Calculations on LaTi$_{2}$AlC (lanthanum titanium aluminum carbide) (P4/mmm, #123) with SCAN+rVV10 yield a theoretical band gap of 0.00 eV.

With MACE-MPA-0 (machine-learned potential), we obtain for Al$_{3}$BN$_{3}$Sb (P3m1, #156) (remark: doubtful: the cell is unstable against strain in DFT) a single-crystal elastic constant C44 of 4.08 GPa and a ν$_{VRH}$ of 0.398.

Calculations on trigonal Hg3 S1 Se1 Te1 (P3m1, No. 156) with r²SCAN yield a cell volume per atom of 30.3 Å³/atom.

Calculations on Hf6CuAg5 (Cmm2) with r²SCAN yield an electronic DOS in a window of about ±0.4 eV centered on the Fermi energy of 0.486 states/eV per atom.

When Cu2In (η, P63/mmc) is measured, the formation enthalpy is -24 kJ/mol. With LDA, we obtain for intermetallic Cu$_{2}$In (Fd-3m, #227) a formation energy of -0.04 eV/atom.

Calculations on TaNb$_{5}$N$_{6}$ (tantalum niobium nitride) (P-62m, #189) with HSEsol yield a theoretical band gap of 0.00 eV.

With r²SCAN, we obtain for InAu2AsS4 (P1) a frequency of the lowest Γ-point optical mode (negative values denote imaginary frequencies) of 30.15 cm-1 and a long-wavelength index of refraction (isotropic average) of 2.569.

Calculations on Ca$_{3}$GaN (calcium gallium nitride) (Pm-3m, #221) with r2SCAN+D3(BJ) yield a cell volume per atom of 22.6 Å³/atom.